Computed values

orthorhombic P4ON6 (space group #58) | HSE | formation energy: -0.61 eV per atom
monoclinic Zn2Ni3O8 (space group #12) | r2SCAN+U | shear modulus: 57 GPa | Young's modulus: 153 GPa
calcite-type GaBO3 | r2SCANh | computed least direct gap: 6.14 eV | density: 5.03 g/cm³ | energy above competing phases: -31 meV/atom
tetragonal Ni5InAs (space group #123) | r²SCAN | formation energy: -0.17 eV per atom
orthorhombic MgAg3Sn (space group #63) | r²SCAN | phonon-limited resistivity at 300 K along the best direction in r2SCAN: 11.77 μΩ cm | ratio of the highest to the lowest resistivity by direction in r2SCAN: 1.10 | phonon-limited resistivity at 77 K by Ziman's formula in r2SCAN: 2.63 μΩ cm | rise of the phonon-limited resistivity with temperature at 300 K in r2SCAN: 0.344 % per K | Drude lifetime of the electrons at 300 K in r2SCAN: 11.0 fs | plasma energy in r2SCAN: 6.03 eV
monoclinic Bi3InTe6 (space group #8) | r2SCAN+rVV10 | magnetic moment: 0.00 μB per atom
FeSn2 (space group I4/mcm) | r2SCAN, from the optical spectrum | plasma energy of the free electrons: 2.77 eV
trigonal ZnHfN2 (space group #156) | r²SCAN | lattice thermal conductivity in its best direction at 300 K by the Boltzmann equation in r2SCAN: 9.46 W/(m K)